Computed values

harmonic transition-state theory on RPBE//rev-vdW-DF2 predicts that *SiI₂ → *SiI + *I on NbSi₂(101̄2) (Si-terminated) (remark: the surface itself rearranges) has a log10(kf/s⁻¹) at 200 °C of 12.0, a log10(kf/s⁻¹) at 300 °C of 12.1 and a log10(kf/s⁻¹) at 400 °C of 12.1.
harmonic transition-state theory on RPBE//rev-vdW-DF2 predicts that the reaction of adsorbed cyclo[C(CHCH)CCHCHCHCH] with adsorbed O to adsorbed cyclo[C(CHCH)CCCHCHCH] and OH on Mo(321) has a lg(kf/s⁻¹) at 200 °C, site-normalised, unit coverages of 2.8, a lg(kf/s⁻¹) at 300 °C, site-normalised, unit coverages of 4.6, a lg(kf/s⁻¹) at 400 °C, site-normalised, unit coverages of 5.9 and a base-10 logarithm of the per-site reverse rate constant in s⁻¹ at 300 °C and unit coverages of 1.0.
harmonic transition-state theory on r2SCAN+rVV10//rev-vdW-DF2 gives the reaction Rh(C2H4)2(Cp)* → Rh(cyclo[CCHCHCHCH])(C2H4)2* + H* on Rh(111) precovered with 1.3 (Cp) per nm² (1.57 nm² surface supercell) (remark: the same calculation in rev-vdW-DF2 missed its lab check on clean surfaces' barriers; the slab's lower magnetic state isn't used; may be too fast, as any rise to the separated fragments isn't counted) a log10(kf/s⁻¹) at 200 °C of 8.5, a log10(kf/s⁻¹) at 300 °C of 9.3 and a log10(kf/s⁻¹) at 400 °C of 9.9.
harmonic transition-state theory on RPBE//rev-vdW-DF2 gives the reaction cyclo[C(CH2CH3)CH2CHCHCHCH]* → PhEt* + H* on Ru(10-11) (PhEt: ethylbenzene) a log10(kf/s⁻¹) at 200 °C of 11.6, a log10(kf/s⁻¹) at 300 °C of 11.9, a log10(kf/s⁻¹) at 400 °C of 12.1 and a base-10 logarithm of the per-site reverse rate constant in s⁻¹ at 300 °C and unit coverages of 4.7.
harmonic transition-state theory on optB88-vdW//rev-vdW-DF2 gives Zn(C₂H₅)(acac)(a) → Zn(C₂H₅)(a) + acac(a) on iridium(111) (acac: acetylacetonate) (remark: the same calculation in rev-vdW-DF2 missed its lab check on barriers) a log10(kf/s⁻¹) at 200 °C of 10.1, a log10(kf/s⁻¹) at 300 °C of 11.1, a log10(kf/s⁻¹) at 400 °C of 11.7, a base-10 logarithm of the per-site reverse rate constant in s⁻¹ at 300 °C and unit coverages of 11.1 and a log10 of the reaction probability per gas-surface collision at 300 °C of 0.0.
harmonic transition-state theory on RPBE//rev-vdW-DF2 predicts that the reaction cyclo[CH(SiI)CHCHCHCH]* → cyclo[CH(Si)CHCHCHCH]* + I* on Ni-terminated δ-Ni2Si(100) (axes b < a < c) has a log10(kf/s⁻¹) at 200 °C of 10.9, a log10(kf/s⁻¹) at 300 °C of 11.1, a log10(kf/s⁻¹) at 400 °C of 11.3 and a base-10 logarithm of the per-site reverse rate constant in s⁻¹ at 300 °C and unit coverages of 3.5.
harmonic transition-state theory on rev-vdW-DF2 gives bond scission in adsorbed HCN yielding CH* + N* on the Si/Ti-terminated (131) plane of the C54 polymorph of TiSi₂ (Miller indices for a < b < c) (remark: this method missed its lab check on barriers; the surface itself rearranges) a log10(kf/s⁻¹) at 200 °C of 6.5, a log10(kf/s⁻¹) at 300 °C of 7.6 and a log10(kf/s⁻¹) at 400 °C of 8.5.
harmonic transition-state theory on RPBE//rev-vdW-DF2 predicts that the reaction Al(acac)(CH3)* → Al(acac)* + CH3* on Co(0001) (acac: acetylacetonate) has a log10(kf/s⁻¹) at 200 °C of 1.8, a log10(kf/s⁻¹) at 300 °C of 3.7, a log10(kf/s⁻¹) at 400 °C of 5.0 and a base-10 logarithm of the per-site reverse rate constant in s⁻¹ at 300 °C and unit coverages of -4.2.